Calculated properties

| compound | space group | case | functional | remark | surface energy [J/m²] |
|---|---|---|---|---|---|
| NbPd₂Al₃(101) surface | P4/mmm | film 5.6 angstroms in thickness | HSE06 hybrid DFT | doubtful: it includes the strain energy of another functional's geometry | 1.84 |
| scheelite-type CaMoO₄(001) surface | I4₁/a | film 5.7 angstroms in thickness | r2SCAN meta-GGA | - | 0.53 |
| ordered W₀.₆Mo₀.₄Ge₀.₄Si₁.₆(110) surface | C2/m | film 7.8 angstroms in thickness | DFT (PBEsol) | - | 2.58 |
| Ni₃In₄(001) surface | C2/m | film 9.8 angstroms in thickness | DFT (PBEsol) | - | 1.10 |
| CrAs2 | Cmc21 | (010) surface, 11.3 Å film | r2SCAN meta-GGA | - | 0.90 |
| IrCo₃Ni₂(112̄0) surface | P3m1 | film 3.8 angstroms in thickness | PET-OMat-S (machine-learned potential) | - | 2.48 |
| MgPtNiAl(110) surface | F4̄3m | film 4.3 angstroms in thickness | DFT (PBEsol) | - | 1.35 |
| TiMo(001) surface | Pmmn | film 8.9 angstroms in thickness | r2SCAN+rVV10 | - | 2.55 |
| Ta₃WMo₂(100) surface | Cmmm | film 9.2 angstroms in thickness | DFT (PBEsol) | - | 2.87 |
| LaNiSiN(100) surface | P4/nmm | film 9.5 angstroms in thickness | DFT (PBEsol) | - | 1.66 |
| BaPdInSn2 | I4mm | (100) surface, 9.7 Å film | r2SCAN+SOC | doubtful: it includes the strain energy of another functional's geometry | 0.67 |
| BaPdAg₂Ga₄(101̄0) surface | R3̄m | film 5.1 angstroms in thickness | DFT-LDA | doubtful: it includes the strain energy of another functional's geometry | 0.96 |
| Ti₄CuBi₂(101) surface | I4/mcm | film 8.7 angstroms in thickness | MACE-MPA-0 (machine-learned potential) | - | 1.27 |
| Ag₇Al₃(110) surface | Pmm2 | film 9.4 angstroms in thickness | r2SCAN+D3(BJ) | doubtful: it includes the strain energy of another functional's geometry | 1.12 |
| TiPtAu(110) surface | I4mm | film 7.1 angstroms in thickness | PET-MAD-S 1.6 (machine-learned potential) | - | 1.48 |
| CaLa2Ni2 | Cmmm | (100) surface, 8.3 Å film | MACE-MPA-0 (machine-learned potential) | doubtful: the cells may differ in a second way, such as a distortion that only some of them made, so their differences needn't come from the stated change | 0.61 |
| In₂AlN₃(100) surface | I4̄m2 | film 5.1 angstroms in thickness | DFT (PBEsol) | - | 1.77 |
| MnIr₂Al₃(110) surface | P4/mmm | film 8.3 angstroms in thickness | DFT (PBEsol) | - | 2.11 |
| YAuIn(101̄0) surface | P6̄2m | film 19.8 angstroms in thickness | r2SCAN meta-GGA | - | 1.36 |
| RhPtNi2 | P4mm | (110) surface, 3.8 Å film | PBEsol+SOC | - | 2.48 |
| perovskite CdSnO₃(100) surface | - | film 11.2 angstroms in thickness | HSEsol | doubtful: it includes the strain energy of another functional's geometry | 1.34 |
| MnAl₂Ge(001) surface | Cmcm | film 7.9 angstroms in thickness | DFT (PBEsol) | - | 1.66 |
| Nb₂B₃(001) surface | Cmcm | film 7.8 angstroms in thickness | DFT (PBEsol) | - | 3.41 |
| Ba₃NF₃(010) surface | P2₁/m | film 6.0 angstroms in thickness | r2SCAN meta-GGA | - | 0.55 |